DFT results

1. Si3N4 capped with SiO2, added P atom (bonded to 3 N at 1.70 to 1.76 Å; 2.1 Å into the amorphous Si3N4 from the interface) at a Si dangling bond (backed by three N) with P in place of the Si (charge 0; 2.1 Å into the amorphous Si3N4 from the interface) in a stack: PBEsol ΔSCF on HSE06 geometries (remark: atoms' shifts narrowly missed their lab check; one small model of the interface) P 2p3/2 core level to amorphous Si3N4 VBM energy separation (calibrated to one measured peak) 130.85 eV
2. bare monoclinic ZrO2(-111), P atom (in Cl2P; bonded to 2 Cl, and to O of the surface) of reacted PCl3 (split into Cl2P (on O and Zr) and Cl (on Zr)), coverage 0.75 per nm²: HSE06 ΔSCF on r²SCAN+rVV10 geometries (remark: its lab check passed, but had no case like this; other products may be lower) P 2p3/2 core ionization energy (relative to the vacuum level of the surface with no adsorbate, calibrated using one experimental peak) 138.67 eV